First-principles data

We ran TM on gallium on the calcium site (Ga_Ca) (6-fold site) in Ca5Ir3O12 (P-62m) (1-in-10 replacement) (remark: doubtful: it includes the strain energy of another functional's geometry) and found that its substitution energy is 3.77 eV.
We ran r²SCAN on tin on the antimony site (Sn_Sb) in In5AsSb4 (I-4) (1-in-12 replacement) (remark: doubtful) and found that its substitution energy is 0.92 eV.